First-principles data

1. ordered Ge0.75Si0.25 in P3m1, (0001) in-plane biaxial strain of -1.5%: PBE+D3(BJ) energy relative to the unstrained cell 5.855 meV/atom, mean in-plane stress, positive in tension -2.878 GPa